## Mg2Ag3SbO6 (01-12) (R-3c)
DFT-r2SCAN results
surface energy: 1.22 J/m2

## BiBeHf (210) (P4/nmm)
r2SCAN+rVV10 results
surface energy: 0.22 J/m2